Computed values

## RuNiP<sub>6</sub> (space group C2/m, no. 12)
r2SCAN results
bulk modulus: 149 GPa

## La<sub>2</sub>ICl<sub>5</sub> (space group Pm, no. 6)
r²SCAN + spin-orbit coupling results
valence-band split-off energy: 0.70 eV
VB spin splitting: 0.00 meV
valence-band spin-splitting strength α<sub>v</sub>: 0.10 eV Å
spin-splitting energy ΔE (CB): 0.00 meV

## Sn<sub>4</sub>PtPd<sub>2</sub> (space group R-3m, no. 166)
r2SCAN results
distance between the nearest palladium and tin atoms: 2.68 Å
distance between the nearest palladium and platinum atoms: 2.75 Å
distance between the nearest platinum and tin atoms: 2.77 Å

## HgAgRb<sub>2</sub>Cl<sub>6</sub> (space group P2<sub>1</sub>/c, no. 14)
r²SCAN+rVV10 results
net magnetic moment μ: 0.00 Bohr magnetons per atom

## nickel gallium sulfide (space group C2, no. 5)
r²SCAN shifted to the HSE06 gap results
calculated absorption onset relative to the band gap: 0.24 eV
direct-transition absorption onset at α = 10 × 10⁴ cm⁻¹: 2.91 eV
direct-transition absorption coefficient α(589 nm): 0.00 per μm
maximum theoretical PV efficiency for a 0.5-micrometer-thick absorber (direct absorption only): 12.1 %

## monoclinic CuNd2Ge2O8 (space group No. 8)
r2SCAN results
elastic tensor component C<sub>44</sub>: 55.8 GPa
elastic tensor component C<sub>55</sub>: 52.2 GPa
elastic tensor component C<sub>66</sub>: 31.2 GPa
elastic tensor component C<sub>15</sub>: -17.0 GPa
elastic tensor component C<sub>25</sub>: -2.8 GPa
elastic tensor component C<sub>35</sub>: -34.6 GPa

## PtNi<sub>2</sub>Hf (space group Cmcm, no. 63)
r2SCAN results
ε′(633 nm): 6.5
imaginary part of the dielectric constant at a wavelength of 633 nm: 31

## Na3RhH4 (space group Cmcm)
r2SCAN results
DOS effective mass m<sub>d</sub>* of the conduction band: 0.82 mₑ
electron effective density of states (Nc) at 300 K: 1.9e+19 per cm³
ΔE to next CB: 0.17 eV
effective mass of a hole (m*<sub>h</sub>): 0.92 mₑ
m<sub>h</sub>* (DOS): 8.2 mₑ
VB effective density of states at 300 K: 5.9e+20 per cm³

## Pb3Al2F12 (space group P21/c)
r2SCAN results
n(F 2p) per atom summed over filled states: 5.7
F 2p-band center vs. VBM (occupied states): -2.72 eV

## UTl<sub>2</sub>S<sub>3</sub> (space group P2<sub>1</sub>/m, no. 11)
r²SCAN+rVV10 results
n(S 3p) per atom summed over filled states: 4.5
S 3p-band center vs. VBM (occupied states): -2.89 eV

## Nb2Pt3S8 (space group Pbam)
r2SCAN results
energy above hull (E<sub>hull</sub>): 0.0 meV per atom
E<sub>coh</sub>: 4.99 eV/atom
ρ: 6.36 g/cm3
spin-orbit-corrected formation energy per atom: -0.869 eV/atom

## delafossite LaCuO2 (space group R-3m)
r²SCAN shifted to the HSE06 gap results
ordinary-ray index of refraction at a wavelength of 589 nm: 2.16
c-axis refractive index at 589 nm: 2.01

## BaAu2BiSb (space group P21/m)
r²SCAN+rVV10 results
shear modulus: 22.4 GPa
modulus of elasticity: 60.6 GPa
lateral contraction ratio ν: 0.35
ρ: 10.5 g/cm3
B: 67.7 GPa
A^U: 0.59

## Ba<sub>2</sub>Ge<sub>2</sub>Se<sub>5</sub> (space group Pnma, no. 62)
r²SCAN+rVV10 results
bulk modulus: 29 GPa

## RbAuBr5 (space group C2/c)
HSE06 results
calculated band gap with SOC: 0.00 eV

## Cu<sub>2</sub>Mg<sub>2</sub>Y (space group I4/mmm, no. 139)
r2SCAN results
shear modulus: 24.4 GPa
modulus of elasticity: 65.2 GPa
lateral contraction ratio ν: 0.34
ρ: 4.52 g/cm3
B: 66.6 GPa
A^U: 2.0